Q: What does HSE06 give for a regular interfacial Si-N bond at polar 4H-SiC faces covered by nitrided SiO2 (0.3 Å into the amorphous SiO2 from interface 1, the Si face, (0001), of 4H-SiC against nitrided SiO2, total charge 0, reaction: among the atoms of Si-N + HCl, a step that breaks Si-C and Cl-H and forms Si-Cl, Si-C and N-H) (remark: one path at one site in one model; a more direct path may be much lower; more than one step, with one saddle converged; the reactants have a lower arrangement; not checked against measurements)?
A: The forward barrier is 0.36 eV.

Task: estimate the r²SCAN on r²SCAN+rVV10 geometries result for reacted HBr (split into Br (on Hf) and H (on O)) on non-crystalline HfO2 carrying 6.7 fluorine atoms per nm² of surface (at a coverage of 0.84/nm²) (remark: one small patch, and a learned potential made the glass; the surface is metastable, as it has a lower form; other products may be lower).
Answer: shift of the vacuum level by the adsorbate (relative to the adsorbate-free surface) 0.44 eV

Q: What does RPBE//r²SCAN+rVV10 give for the etch step *AsH + HF(g) → F (on 1 Ga) + *AsH-H (HF splitting its H-F bond; once the site has reacted with 1 HF) on uncovered GaAs (110) crystal face (1.35 nm² surface cell) (remark: not checked against measurements)?
A: The adsorption energy before reaction (negative if bound) is -0.43 eV and the reaction energy (from the separated reactants to the product) is 0.25 eV.

Q: What does ωB97M-V/SMD//B3LYP-D4 give for the aqueous cleavage of the Si-Ge bond of SiH2(GeH3)-GeH3 (a cluster model of SiGe) by HF with acetic acid (3 further explicit waters, etchant at 1 mol/L, its parts already together, associative path) (remark: this method missed its lab check)?
A: The electronic energy of the reactant complex relative to the separated reactants is -19.2 kJ/mol.

Q: What does r²SCAN+rVV10 give for the band of the O-H stretch of OH bonded to Hf and Si (one mode per cell) at the reacting site before the step O-Hf(OMe)3* → O-HfH(OMe)2* + H2C=O (earlier: Hf(OMe)4 monomer binds at O-H and loses OMe as MeOH) on hydroxylated (101) face of α-cristobalite SiO2 with 4.9 OH nm⁻² present as single silanols (cell area 1.6 nm²) (remark: not checked against measurements)?
A: The infrared intensity (per cell, field normal to the surface) is 15 km/mol.

Task: estimate the HISS result for interstitial H near the interface of GeO2 on Ge(001) (5.0 Å into the amorphous GeO2 from interface 1, bonded to 1 O at charge +1, bonded to 1 O at charge -1) (remark: one site in one model; shallow levels aren't counted; includes a wider rearrangement of the stack; the H stays a proton, with its electrons on the stack's own atoms; its depth differs with its charge).
Answer: stable charge with the Fermi level at the VBM of Ge 1 e and stable charge with the Fermi level at the CBM of Ge -1 e

Q: What does r²SCAN-D4/SMD//B3LYP-D4 give for the rupture of the Ge–N linkage of GeF3-NH2, a molecular model of the oxidised germanium nitride surface, by the F⁻ anion in aqueous medium (extra explicit waters: 3, etchant: 1 M, mechanism: associative) (remark: this method missed its lab check)?
A: The Gibbs energy of the fourth transition state relative to the separated reactants (Ge-F forms, 25 °C) is -43.3 kJ/mol, the Gibbs energy of the fourth intermediate relative to the separated reactants (adduct, 25 °C) is -115.1 kJ/mol, the Gibbs energy of the fifth transition state relative to the separated reactants (Ge-N breaks, 25 °C) is -40.7 kJ/mol and the Gibbs energy of the product complex relative to the separated reactants (25 °C) is -105.4 kJ/mol.

Task: estimate the r2SCAN result for the Mo-Al compound Mo3Al in Pm-3n (isostructural with Cr3Si).
Answer: lattice constant a 4.946 Å
In experiments on it, a = 4.96 Å (cP8).

Q: What does r2SCAN give for the Zr_Y–Al_Y complex in cubic Y2O3 in Ia-3 (charge +1, C1 symmetry, atom: the defect's Al, with 4 O as neighbours) (remark: the structure may be metastable in r2SCAN)?
A: The single-atom (Einstein) wavenumber (stiffest axis, with all other atoms held) is 483 cm-1, the single-atom (Einstein) wavenumber (middle axis, with all other atoms held) is 447 cm-1 and the single-atom (Einstein) wavenumber (softest axis, with all other atoms held) is 365 cm-1.

Task: estimate the r2SCAN result for the Vac_C–B_C complex in 3C-SiC (3C polytype, charge +1, Cs symmetry, atom: the defect's B, with 4 Si as neighbours).
Answer: on-site force constant (stiffest axis, with all other atoms held) 29.1 eV/Å², on-site force constant (middle axis, with all other atoms held) 27.3 eV/Å² and on-site force constant (softest axis, with all other atoms held) 20.4 eV/Å²

Task: estimate the HISS result for the S_O defect in HfZrO4 (hafnium zirconium oxide) in Pc (O site, CN = 1 Hf + 2 Zr, ⟨d⟩ = 2.11 Å, M = 0 μB (q = 0) and 1 μB (q = -1), metastable geometry for q = 0) (remark: such values missed their lab check).
Answer: relaxation energy (charge 0, from the geometry of charge -1) 0.91 eV, Huang Rhys factor (charge 0, from the geometry of charge -1) 18, effective phonon energy (charge 0, along the 0/-1 configuration coordinate) 42 meV and effective phonon energy (charge -1, along the 0/-1 configuration coordinate) 37 meV

Q: What does B3LYP-D4/C-PCM with 12 explicit outer waters give for aqueous [Cr(C2H6NO)(H2O)4]²⁺ (octahedral, quartet, ligand bound by 1 alcohol O and 1 amine N; ligand, in any protonation state: ethanolamine)?
A: The mean bond length from Cr to the ligand's alcohol O is 1.919 Å, the mean bond length from Cr to the ligand's amine N is 2.061 Å, the mean bond length from Cr to water is 2.030 Å, the number of hydrogen bonds donated to the outer waters is 9 and the number of hydrogen bonds accepted from the outer waters is 3.